r²SCAN, against HSE06's band edges gives a N dopant on an O site in monoclinic LaMoO5 (space group P2_1/c, monoclinic) a defect's donor level, below the conduction-band bottom of 2.35 eV, a defect's deepest level, from the nearer band edge of 1.49 eV, a defect's acceptor level, above the valence-band top of 2.24 eV, a defect's classical barrier to capture of 0.08 eV and a peak energy of the acceptor's emission of 0.69 eV.

r²SCAN, against HSE06's band edges gives K on Ra's site in RaS (space group Cmcm) a defect's donor level, below the conduction-band bottom of 2.64 eV, a dopant acceptor level above the valence-band top of 0.64 eV and a defect's deepest level, from the nearer band edge of 0.64 eV.